Simulation summary

beta-silicon nitride (P63/m, #176), C-for-N substitution next to a C-for-Si substitution (C_N–C_Si), charge +2, spin 1/2, on the N site with 3 Si at a mean 1.73 Å, about Cs symmetry, nucleus: N with 3 Si at 1.73 to 1.76 Å, 3.04 Å from the atom with the most spin, mean of 2 alike
functional: PBEsol on HSE06 geometries
¹⁴N isotropic hyperfine coupling constant: 2.69 MHz
dipolar hyperfine coupling T of ¹⁴N (A∥ = A_iso + 2T): 1.30 MHz
e²Qq/h (¹⁴N): -1.80 MHz
Voronoi atomic spin population ρ: 0.025 electrons